* TaHf<sub>5</sub>C<sub>4</sub> in C2/m: DFT (LDA) shear modulus 104 GPa, Young's modulus 267 GPa
* MgCu<sub>8</sub>Sr<sub>7</sub>O<sub>16</sub> in I-4m2: r2SCAN+U shear modulus 57 GPa, Young's modulus 147 GPa